B5AlN6 in P31m; PBE; crystallographic density D_x: 3.434 g/cm³; mean nearest-neighbour (NN) spacing: 1.596 Å; lattice parameter a: 4.615 Å; lattice parameter c: 4.328 Å; ⟨d_NN⟩ (B site, 4-fold coordination): 1.593 Å